[r2SCAN+rVV10] C3H6Cl9N7OP6 (P-1): O 2p PDOS per atom integrated over occupied states = 4.7, occupied O 2p band center relative to the valence band maximum = -3.98 eV, N 2p PDOS per atom integrated over occupied states = 4.3, occupied N 2p band center relative to the valence band maximum = -3.01 eV, Cl 3p PDOS per atom integrated over occupied states = 5.2, occupied Cl 3p band center relative to the valence band maximum = -2.78 eV
[r2SCAN meta-GGA] Cu5Au5Zn2 (C2/m): Cu 3d PDOS per atom integrated over occupied states = 9.8, mean energy of the filled copper 3d states measured from the Fermi level = -2.71 eV, Au 5d PDOS per atom integrated over occupied states = 9.8, mean energy of the filled gold 5d states measured from the Fermi level = -5.03 eV, Zn 3d PDOS per atom integrated over occupied states = 10, mean energy of the filled zinc 3d states measured from the Fermi level = -7.78 eV
[r2SCAN meta-GGA] ZnCuY (P-62m): Y 4d PDOS per atom integrated over occupied states = 2.4, mean energy of the filled yttrium 4d states measured from the Fermi level = -2.02 eV, Cu 3d PDOS per atom integrated over occupied states = 9.7, mean energy of the filled copper 3d states measured from the Fermi level = -3.34 eV, Zn 3d PDOS per atom integrated over occupied states = 10, mean energy of the filled zinc 3d states measured from the Fermi level = -7.18 eV
[r2SCAN meta-GGA] FeMnCrAs (F-43m): Cr 3d PDOS per atom integrated over occupied states = 5.2, mean energy of the filled chromium 3d states measured from the Fermi level = -2.92 eV, Mn 3d PDOS per atom integrated over occupied states = 5.7, mean energy of the filled manganese 3d states measured from the Fermi level = -2.91 eV, Fe 3d PDOS per atom integrated over occupied states = 7.0, mean energy of the filled iron 3d states measured from the Fermi level = -1.96 eV
[r2SCAN meta-GGA] PtIrRhTi (Pmmm): Pt 5d PDOS per atom integrated over occupied states = 8.8, mean energy of the filled platinum 5d states measured from the Fermi level = -4.21 eV
[r2SCAN meta-GGA] IrFeY2Si2 (P-4m2): Si 3p PDOS per atom integrated over occupied states = 3.0, mean energy of the filled silicon 3p states measured from the Fermi level = -3.44 eV
[r2SCAN meta-GGA] Ca3Ni6GaB2 (R-3m): B 2p PDOS per atom integrated over occupied states = 2.9, mean energy of the filled boron 2p states measured from the Fermi level = -4.26 eV
[r2SCAN meta-GGA] titania (Pbcn): Ti 3d PDOS per atom integrated over occupied states = 1.9, occupied Ti 3d band center relative to the valence band maximum = -3.47 eV, O 2p PDOS per atom integrated over occupied states = 4.9, occupied O 2p band center relative to the valence band maximum = -2.62 eV